| Compound | Symmetry | Case | Theory | Remark | Ionization potential [eV] | observed |
|---|---|---|---|---|---|---|
| (101̄0)-oriented wurtzite GaP surface | P6₃mc | GaP-terminated, with GaP beneath, from the bulk band edges | DFT-HSE06 | - | 5.6 | GaP (F-43m): ionisation energy 6.01 eV |
| (0001)-oriented TbLiSe₂ surface | R3̄m | terminated by a half-occupied layer of Li, with Se beneath, from the bulk band edges | DFT-HSE06 | 4f levels left out | 4.9 | - |
| (101)-oriented AlInCu₂S₄ surface | I4̄ | Cu-terminated, with S beneath, from the bulk band edges | DFT-HSE06 | - | 6.1 | - |
| (001)-oriented RhSrBa₂O₆ surface | C2/m | terminated by a half-occupied layer of Sr, with O beneath, from the bulk band edges | DFT-r2SCAN | - | 3.0 | - |
| Sr2Cu2ZnO2S2 | I4/mmm | (103) surface, ending in half a plane of ZnO over Sr, from the bulk band edges | DFT-r2SCAN | - | 3.3 | - |
| BaCo3O6 | C2/m | (001) surface, ending in half a plane of Ba over 3 O, from the bulk band edges | r2SCAN+U | - | 2.2 | - |
| (111̄)-oriented Mn₃Zn₃O₈ surface | C2/m | terminated by a half-occupied layer of Zn, with 2 O beneath, from the bulk band edges | DFT-r2SCAN | - | 4.5 | - |
| (101)-oriented ZnSr₂Ge₂O₇ melilite surface | - | terminated by O (out of GeO), with Sr, O, O, Ge (out of GeO) and O beneath, from the bulk band edges | DFT-HSE06 | - | 7.2 | - |
| (100)-oriented IrAgSr₂O₆ surface | P1̄ | O-terminated, with O and O beneath, from the bulk band edges | DFT-r2SCAN | - | 5.4 | - |
| (111)-oriented VCdCuO₄ surface | Cmcm | terminated by a half-occupied layer of Cd, with O beneath, from the bulk band edges | DFT-HSE06 | - | 5.7 | - |
| Rb2Pb(SeO4)2 | R-3m | (0001) surface, ending in Rb over 3 O, from the bulk band edges | DFT-HSE06 | - | 5.5 | - |
| (001)-oriented CrCs₂O₄ surface | Pnma | Cs-terminated, with 2 O beneath, from the bulk band edges | DFT-r2SCAN | - | 5.5 | - |